compound	space group	case	theory	ΔR between polarizations at 800 nm [points]
AlHf7N8	P3m1	-	r2SCAN meta-GGA	2
Li12Ca2La2Te3	P4/nmm	-	r2SCAN meta-GGA	4
LiNi2Al4	R-3m	wavelength: 800, thickness: 10	DFT (PBEsol)	2